Simulation summary

## (11-20)-oriented Ag2PdSn surface (space group P-6m2), 9.0 Å thick film
r2SCAN results
surface energy: 0.57 J/m2

## PoI4 (space group P-1), Se substituting for I (2-fold site), 1 in 24
HSE06+D3(BJ) results
calculated gap between filled and empty levels: 1.350 eV
net spin moment of the cell: 1 μB
largest spin moment on one atom: 0.434 μB

## Ca5Ag2Cd (space group Fmmm), Mg atom occupying an Ag lattice site (MgAg), site fraction 1/8
r²SCAN+SOC results
density of states within about 0.4 eV of the Fermi level: 0.689 states/eV per atom

## CaV2O5 (space group P2_1/m), Li atom occupying a Ca lattice site (Li_Ca), site fraction 1/4
r2SCAN results
remark: doubtful
net spin moment of the cell: 0.005 μB
largest spin moment on one atom: 0.763 μB

## ordered Cd₀.₅Zn₀.₅S₀.₅Se₀.₅ (space group #25), substitutional B impurity at the Zn site (site 2 of 3), 1 in 6
WC results
calculated gap between filled and empty levels: 0.000 eV

## NaCd7O8 (space group P4/mmm), pair in the far arrangement
PBEsol results
density of states within about 0.4 eV of the Fermi level: 0.511 states/eV per atom
interaction energy of the pair (negative for attraction): 0.310 eV

## (11-20)-oriented MgBeSe2 surface (space group P3m1), 7.8 Å thick film
PBEsol results
surface energy: 0.34 J/m2

## Ca2Cu4Si3P (space group P4mm), neutral Cu-on-Si antisite (site 3 of 3), 40-atom cell
HISS results
density of states within about 0.4 eV of the Fermi level: 0.201 states/eV per atom